Computed values

With PBEsol ΔSCF on r2SCAN+rVV10 geometries, we obtain for an N atom (in C8H25MoN4; bonded to 2 C and Mo; one of 3 alike) of reacted Mo(NMe2)4 (turned into C8H25MoN4 (with H from the slab, on O)) on amorphous SiO2 with 4.1 OH per nm² (coverage 0.69 per nm²) (remark: not checked against measurements; one small patch, and a learned potential made the glass; the surface is metastable, as it has a lower form; other products may be lower) a core-level N 1s binding-energy shift (relative to N bonded to 2 C and Mo in gaseous Mo(NMe2)4) of -0.12 eV.